{"formula": "a free-standing (111) film of 8 cation layers cut from polar orthorhombic (Pca21) Hf0.5Zr0.5O2", "case": "polar axis c, Hf and Zr in alternate planes, with 1 × (OH⁻ added on the positive face and H⁺ added on the negative face) per 45 Å² cell", "xc": "r2SCAN+rVV10", "remark": "not checked against measurements", "interlayer separation Δz between cation planes 7 and 8 (plane 1 at the positive polar surface) [Å]": 2.937}
{"formula": "free-standing (101) slab of polar orthorhombic (Pca21) HfO2 with 8 cation layers", "case": "c as the polar axis, 1 surface oxygen exchanged one-for-one for NH on each side per 36 Å² cell", "xc": "r2SCAN+rVV10", "remark": "not checked against measurements; it may have no barrier to the lower form; only metastable", "interlayer separation Δz between cation planes 7 and 8 (plane 1 at the positive polar surface) [Å]": 1.553}
{"formula": "free-standing (101) slab of polar orthorhombic (Pca21) ZrO2 with 8 cation layers", "case": "c as the polar axis, uptake of 1 H2O per surface in a 37 Å² cell", "xc": "r2SCAN+rVV10", "remark": "not checked against measurements; it may have no barrier to the lower form; only metastable", "interlayer separation Δz between cation planes 7 and 8 (plane 1 at the positive polar surface) [Å]": 1.668}